Calculated properties

Compound; Symmetry; System; Method; Remark; Result
m-O₂Zr; -; Os_Zr defect, charge +3, spin 1/2, about C1 symmetry, nucleus: Zr with 7 O at 2.04 to 2.30 Å, 3.48 Å from the atom with the most spin; r2SCAN on HSE06 geometries; not checked against measurements; quadrupolar coupling constant of ⁹¹Zr -35.7 MHz
Zn substituting for Cu at the Σ5 (310)[001] symmetric tilt grain boundary in θ-CuAl2; -; 1.1 solute atoms per nm²; PBEsol + Landauer transport; "the same calculation in r2SCAN missed its lab check on pure metals' clean boundaries; may include another fault beside the boundary; the solute hardly binds there; the solute's site lies off the boundary plane; may not be converged"; "additional specific resistance due to the solute 0.020 fΩ m²; AR 0.467 fΩ m²; average probability of electron reflection 30.9 %; area-normalised Landauer conductance, G/A 0.6610 ×10¹⁵ S/m²"
ligand-exchange pathway from InF₃ + BBr₃ to InBrF₂ + BBr₂F in the gas phase; -; -; ωB97X-D3(BJ); -; "ΔS_rxn at 298 K and 1 bar 15.4 J/(mol K); ZPE contribution to the enthalpy of reaction 2.9 kJ/mol"
a shorted capacitor of polar (Pca21) HfO2 (001) between W(110) electrodes; -; 8 cation planes thick, bcc W strained to fit the film, abrupt single-domain model, polarization counted from cubic fluorite, with 1/2 O removed and 1/2 N added for each outermost cation at its top interface, polarized toward the top interface; PBEsol on r2SCAN+rVV10 geometries; "not checked against measurements; includes any change in the interface's reconstruction"; energy change from the stoichiometric interface (relative to O2 and N2 at 0 K, uncorrected) 1.98 eV per O replaced
cubic AlAs; -; Va_Al defect, net spin 1 μB at charge -2 and 0 μB at charge -3; r²SCAN; -; "generalised configuration coordinate offset ΔQ between the -2 and -3 charge states 2.95 amu^½ Å; largest shift in atomic position between the relaxed -2 and -3 charge states 0.24 angstrom"
transition state of the gas-phase protolysis MoO2(acac)2 + HCOOH → MoO2(HCOO)(acac) + Hacac; -; "singlet path; Hacac: acetylacetone (enol), acac: acetylacetonate"; ωB97X-D3(BJ); -; "bond-breaking Mo···O distance 2.01 angstrom; Mayer bond order (MBO) of the Mo–O bond being broken 0.58; bond-breaking H···O distance 1.23 angstrom; Mayer bond order (MBO) of the H–O bond being broken 0.49; interatomic distance R(Mo-O) of the incipient bond 2.20 angstrom; Mayer bond order of the incipient Mo···O bond 0.35"
NH₂/NH-terminated β-Si₃N₄(0001) (6.0 NH₂ nm⁻², 6.0 NH nm⁻²); -; band of the N-H stretch of hydrogen-bonded NH2 bonded to Hf and Si (one mode per cell) at the reacting site after the step N-H* + HfCl4 → N-HfCl3* + HCl, 1.5 nm² cell; GGA-PBEsol; "not checked against measurements; the product may have lower forms; rough, from few k-points"; I_IR per cell (in-plane, x + y) 180 km/mol
alpha-quartz O₂Si; P3₂21, #154; Mg_Si–Va_O, net spin 0 μB at charge 0 and 1 μB at charge -1, in a metastable form at charge -1; DD-r2SCAN; "from an extrapolated curve; such values missed their lab check"; relaxation energy in charge state -1, from the equilibrium geometry of charge state 0 4.35 eV